Computed values

formula	symmetry	theory	remark	E_f [eV per atom]
CaYSb	P4/nmm	rev-vdW-DF2	doubtful: it includes the strain energy of another functional's geometry	-0.8
InGa2Sb2As	#44	PBEsol	-	-0.2
ZrMnCoGe	#216	WC	-	-0.3
Rb2MgGeO4	#82	optPBE-vdW	-	-2.2